First-principles data

According to ωB97X-D3(BJ), the gas-phase ligand-exchange TS for Pt(CH₂CHCH₂)₂ + Si₂H₆ → PtH(CH₂CHCH₂) + CH₂CHCH₂SiH₂SiH₃ (step 1 of the 2-step singlet mechanism) has an interatomic distance R(Pt-C) for the bond cleaved during the reaction of 2.13 angstrom, a MBO of the Pt–C bond that breaks in the reaction of 1.81, an interatomic distance R(Si-H) for the bond cleaved during the reaction of 1.53 angstrom, a MBO of the Si–H bond that breaks in the reaction of 0.79, a r(Pt–H) for the bond made in the reaction of 1.94 angstrom and a Mayer bond order (MBO) of the Pt–H bond created during the reaction of 0.16.

According to ωB97X-D3(BJ), the gas-phase protolysis Pt(CH3O)(MeCp)(CH3)2 + CH3OH → Pt(CH3O)2(MeCp)(CH3) + CH4 has a first reactant's reacting Pt–C bond length of 2.05 angstrom, a MBO of the reacting Pt–C bond in reactant 1 of 0.95, a net charge on the Pt atom in reactant 1 by Hirshfeld partitioning of 0.55 e, a H–O bond length (reacting bond, second reactant) of 0.96 angstrom and a Mayer bond order in reactant 2 of the H–O bond involved in the reaction of 0.98.